{"formula": "Ni(tmeda)Cl2* + AlI3* → Ni(tmeda)Cl* + AlClI3* on NiAl(100) (Al-terminated)", "case": "tmeda: tetramethylethylenediamine", "xc": "harmonic transition-state theory on r2SCAN+rVV10//rev-vdW-DF2", "remark": "the same calculation in rev-vdW-DF2 missed its lab check on barriers; an adsorbate has partly split; the barrier may be far too high, as the path may not begin at the reactant's lowest pose; only an estimate, as no saddle converged; further bonds break past the saddle", "common logarithm of the rate constant of the back reaction in s⁻¹ per site, at 300 °C and unit coverages": 6.1}
{"formula": "ordered Mg0.5Zn0.5O", "sg": "Pmc21", "case": "beryllium-on-magnesium substitution, ordered alloy, chemical potentials referenced to the elemental phases", "xc": "rev-vdW-DF2 with HSE06 band edges", "remark": "not checked against measurements", "formation energy for EF in the middle of the band gap [eV]": 0.13, "favored charge state for the Fermi level at the gap center [e]": 0.00}